Simulation summary

* bare Cu(111), Co atom (in C11H10Co2O5; bonded to 4 C, and to 3 Cu of the surface) of the adsorbed product of the step CCTBA → CO* + C11H10Co2O5* (CCTBA dissociates at its Co-C bond), coverage 1.14 per nm²: PBEsol ΔSCF on r2SCAN+rVV10 geometries (remark: not checked against measurements; the product may have lower forms; less sure for a transition metal in a compound) core-level Co 2p3/2 binding-energy shift (relative to Co bonded to 5 C and Co in gaseous CCTBA, after adding the adsorbate-free surface's work function) -2.63 eV
* bare Co(0001) surface, surface Co atom (bonded to 9 Co, and to Al of the adsorbate; level with the adsorbate-free surface's top heavy atom; one of 3 alike) beside reacted AlMeCl2 (split into CH3Al (on Co) and 2 × Cl (on Co)), at a coverage of 1.19/nm²: r2SCAN ΔSCF on r2SCAN+rVV10 geometries (remark: its lab check passed, but had no case like this; other products may be lower; about the mean of a spin-split line) cobalt 2p3/2 core-electron binding energy shift (ΔCEBE) from the same level in the substrate -0.03 eV, initial-state contribution to the Co 2p3/2 core-level shift relative to the substrate peak -0.11 eV, final-state (screening) contribution to the Co 2p3/2 binding energy shift from the substrate line 0.08 eV